Simulation summary

Compound  Space group  Method  Volume [Å³/atom]
LaH2Cl  P6/mmm  PBEsol  20